Within GGA-PBEsol, As incorporated on the Te sublattice (5-fold site) in Fr2Te3 (Cc, #9) (1 of 18 replaced) is found to have a cell length a of 8.372 Å, a b of 12.47 Å, a c of 8.444 Å, a mean distance between the dopant and its 2 nearest neighbours of 2.595 Å and a relative change in volume per atom of 0.130 %.
Within r2SCAN+D3(BJ)-ATM, a neutral Cs vacancy (9-fold site) in Cs3IrF6 (C2/m) (30-atom cell) (remark: doubtful: differences from other cells or methods may come from unequal k-meshes, smearings or other settings) is found to have a largest local magnetic moment (spin contribution) of 0.309 Bohr magnetons.
Within GGA-PBEsol, RbCrF6 (R-3) is found to have a computed energy gap of 0.00 eV.
Within r²SCAN, Ti3Ru4Al (Pmmm, #47) is found to have a mass density of 8.451 g/cc, an average nearest-neighbour interatomic distance of 2.616 Å, a cell length a of 3.057 Å, a b of 4.290 Å, a c of 8.613 Å and a mean bond length at the Ti site for 8-fold coordination of 2.636 Å.